AlBNSb(11-20) slab (space group R3m), film thickness 8.5 Å
functional: LDA
calculated electronic band gap: 0.00 eV

SiSe2 (silicon(IV) selenide) (space group I-42d)
functional: PBEsol+D3(BJ)
remark: doubtful: it relaxed to a cell whose proportions differ from the given one's by over 8%
ΔEf: -0.38 eV per atom
experiment: SiSe2 (phase not stated): formation enthalpy = -177.6 kJ/mol (single crystal, 298.15 K, fluorine combustion calorimetry)

AlGa3N4 (space group P-43m)
functional: r²SCAN
low-frequency dielectric constant: 9.4

Cs2Cd2I5Br (space group I4/mmm)
functional: WC
remark: doubtful: it includes the strain energy of another functional's geometry
ΔEf: -1.15 eV per atom

alpha-LiSiNO(100) slab, film thickness 13.1 Å
functional: PBEsol
E_vac − E_CBM: 2.45 eV

TiHfTaNbO8 (space group P-1)
functional: PBE
atomic volume: 12.0 Å3/atom

SnGe6Si (space group P3m1), substitutional P on the Si site (PSi), 1/4 substitution
functional: SevenNet-l3i5 (machine-learned potential)
substitution energy: 0.06 eV

Ge2SiN4 (space group Pm), substitutional O on the N site (ON) (site 2 of 8), with 6.25% oxygen
functional: PBEsol
unit-cell parameter a: 7.987 angstrom
b-axis lattice constant: 3.028 angstrom
lattice constant c: 8.012 angstrom
mean dopant-site bond length (CN = 3): 1.926 angstrom
relative change in volume per atom: 1.843 %

YSc2In2N5 (space group C2/m)
functional: PBEsol
average electron effective mass: 0.48 m₀

HfSSe (space group Cm)
functional: PBE
remark: doubtful
average electron effective mass: 0.49 m₀

rutile germanium oxide(101) slab, film thickness 7.2 Å
functional: PBEsol
calculated electronic band gap: 1.25 eV
experiment: bulk GeO2 (rutile, P42/mnm): band gap = 4.68 eV

Na4Ni2AlGaF14 (space group C2/m)
functional: HSE06
remark: not the ground state; doubtful: it includes the strain energy of another functional's geometry
alloy formation enthalpy from the Imma parent compounds Na2NiAlF7 and Na2NiGaF7: -0.111 meV per atom

CdMnTe2 (space group R3m), (11-20) surface, 4.6 Å film
functional: vdW-DF2
remark: not the ground state; doubtful: it includes the strain energy of another functional's geometry
E_surf: 0.32 J/m²

Cu3Au-type MnPt3(111) slab, film thickness 8.9 Å
functional: PBE
calculated electronic band gap: 0.00 eV

HfNb3Al2C2 (space group P3m1), substitutional Sc on the Nb site (ScNb) (site 2 of 3), 1/12 substitution
functional: PBE
unit-cell parameter a: 3.151 angstrom
lattice constant c: 14.15 angstrom
mean dopant-site bond length (CN = 3): 2.258 angstrom
relative change in volume per atom: 0.647 %

InAl2GaAs2Sb2 (space group Pm)
functional: LDA
alloy formation enthalpy from the Pm parent compounds InGa3As2Sb2 and InAl3As2Sb2: 2.923 meV per atom

Bi2Sb2Se3Te3 (space group Pm)
functional: PBE
mean bond length at the Bi site for 6-fold coordination: 3.068 angstrom

beta-tritin tetranitride (space group P63/m), neutral N vacancy (VN) (site 2 of 2), 28-atom supercell, N-rich conditions
functional: r2SCAN+rVV10
remark: doubtful: it includes the strain energy of another functional's geometry
E_f: 1.58 eV

zinc-blende BP (space group F-43m), (110) surface, 8.0 Å film
functional: WC
ionization potential (IP): 5.50 eV

Mo3S5Se (space group Cm), two-dimensional structure, 2-layer
functional: LDA
remark: doubtful
ionization potential (IP): 5.53 eV

Ba5Si3 (space group P4/ncc), neutral Si vacancy (next to 9 Ba), 32-atom cell, Si-rich
functional: PBEsol
E_f: 1.51 eV

HfZrN2 (space group P-3m1)
functional: r²SCAN
near-Fermi-level density of states (DOS, window half-width ≈ 0.4 eV): 0.248 states/eV per atom

InGaSe2, substitutional Cd on the In site (CdIn) in a sheet, with 25% cadmium
functional: PBEsol
remark: doubtful
E_vac − EF: 5.92 eV

Al4SeS3 (space group P3m1), neutral S vacancy (VS) (site 2 of 3), 32-atom supercell
functional: HSE06@PBE
calculated largest gap near EF: 1.337 eV
calculated energy gap between occupied and unoccupied states: 1.337 eV

orthorhombic tin(II) selenide (space group Pnma), two-dimensional structure, 2-layer
functional: rVV10
cleavage energy: 0.53 J/m²

BaSr2PbO (space group P4/mmm)
functional: PBE
mean nearest-neighbor separation: 2.867 angstrom
unit-cell parameter a: 5.269 angstrom
mean bond length at the Sr site for 2-fold coordination: 2.635 angstrom

InAlO3 (space group P63/mmc), neutral O vacancy (4-fold site), 40-atom cell
functional: PBEsol
calculated largest gap near EF: 0.984 eV
calculated energy gap between occupied and unoccupied states: 0.893 eV

TiSn3S7Se, neutral Se-on-S antisite (SeS) (site 3 of 5) in a sheet, 36-atom supercell
functional: HSE03
ionization potential (IP): 6.88 eV

Mg3SeTe2 (space group I-4m2), substitutional Mn on the Mg site (MnMg) (next to 2 Se and 2 Te), with 6.67% manganese
functional: PBEsol
total spin moment ms of the cell: 5.001 μ_B
max. atomic spin moment ms: 4.203 μ_B

PtNi2(010) slab (space group P21/m), film thickness 4.0 Å
functional: MACE-MPA-0 (machine-learned potential)
E_surf: 2.05 J/m²

TiMo, (010) thin film, thickness ≈ 12 Å, indexed as {110} in the underlying cubic cell
functional: PBE
E_vac − EF: 4.56 eV

Ga3NPAs (space group Cm)
functional: MACE-MPA-0 (machine-learned potential)
remark: without LO-TO splitting
highest-frequency Γ mode without LO–TO splitting: 391 cm⁻¹